With r²SCAN, against HSE06's band edges, we obtain for O on F's site in Ca2LaAgF8 [I4/mmm] a defect emission peak energy of 1.93 eV and a classical energy barrier to non-radiative capture at the defect of 0.58 eV.
Calculations on an In dopant on a vanadium site in monoclinic Zn4V2O9 [#4] with r²SCAN, against HSE06's band edges yield a defect emission peak energy of 1.91 eV and a classical energy barrier to non-radiative capture at the defect of 1.09 eV.
With r²SCAN, against HSE06's band edges, we obtain for an As dopant on a S site in cubic SnS2 [#227] a defect emission peak energy of 0.42 eV and a classical energy barrier to non-radiative capture at the defect of 0.11 eV.
With r²SCAN, against HSE06's band edges, we obtain for Bi on S's site in Cd5OS4 [I-4m2] a defect emission peak energy of 1.16 eV and a classical energy barrier to non-radiative capture at the defect of 0.81 eV.
Calculations on a vanadium dopant on a Sn site in cassiterite (SnO2) with r²SCAN, against HSE06's band edges yield a defect emission peak energy of 0.96 eV and a classical energy barrier to non-radiative capture at the defect of 0.34 eV.
With r²SCAN, against HSE06's band edges, we obtain for a Cu dopant on a Ga site in monoclinic ordered AgGaSe1.5S0.5 [#5] a defect emission peak energy of 0.25 eV and a classical energy barrier to non-radiative capture at the defect of 0.15 eV.
Calculations on Sn on N's site in beta-Si3N4 [P63/m] with r²SCAN, against HSE06's band edges yield a defect emission peak energy of 2.22 eV and a classical energy barrier to non-radiative capture at the defect of 1.55 eV.
Calculations on a P dopant on an O site in rhombohedral Sc2O3 [#167] with r²SCAN, against HSE06's band edges yield a defect emission peak energy of 2.54 eV and a classical energy barrier to non-radiative capture at the defect of 2.08 eV.
With r²SCAN, against HSE06's band edges, we obtain for a Rh dopant on a W site in monoclinic Zn2WO4 [#15] a defect emission peak energy of 0.37 eV and a classical energy barrier to non-radiative capture at the defect of 0.09 eV.
With r²SCAN, against HSE06's band edges, we obtain for an As dopant on an O site in hexagonal Ba3Te2O9 [#194] a defect emission peak energy of 1.70 eV and a classical energy barrier to non-radiative capture at the defect of 0.69 eV.
With r²SCAN, against HSE06's band edges, we obtain for an As dopant on an O site in dmitryivanovite (CaAl2O4) a defect emission peak energy of 2.73 eV and a classical energy barrier to non-radiative capture at the defect of 1.77 eV.